Computed values

Heusler ErPd2In(110), 9.4 Å thick film
functional: DFT (r2SCAN)
magnetic moment per atom: 0.74 μ_B/atom

rhombohedral NaCeSe2 (#166)
functional: MS0
magnetic moment per atom: 0.25 μ_B/atom